Within WC, rhombohedral KRb₂Ag₃BiSb (R3m, #160) (remark: doubtful: it includes the strain energy of another functional's geometry) is found to have a heat of formation of -0.3 eV per atom.
Within optB88-vdW, Ba2CoZnO2S2 (P3m1) (remark: doubtful: it includes the strain energy of another functional's geometry) is found to have a heat of formation of -1.9 eV per atom.
Within rev-vdW-DF2, Sn5C3Ge2 (P3m1) is found to have a heat of formation of 0.8 eV per atom.
Within HSE06 hybrid DFT, Ca$_{2}$Ir$_{4}$InGe$_{3}$ (P$\bar{4}$m2, #115) is found to have a heat of formation of -0.6 eV per atom.
Experimentally, CrSi2 (P6222) has a formation enthalpy of -83.7 kJ/mol (298 K, Knudsen effusion mass spectrometry). Within DFT (PBEsol), hexagonal CrSi$_{2}$ (remark: doubtful: it includes the strain energy of another functional's geometry) is found to have a heat of formation of -0.5 eV per atom.
Within SCAN, MnRh$_{4}$CuGa$_{2}$ (P4/mmm, #123) (remark: doubtful: it includes the strain energy of another functional's geometry) is found to have a heat of formation of -0.5 eV per atom.
BaAu3Ni2 (P6/mmm) was studied in AM05, where its heat of formation equals -0.2 eV per atom.
Within r2SCAN meta-GGA, Rb2PbCl4 (C2/m) is found to have a heat of formation of -1.9 eV per atom.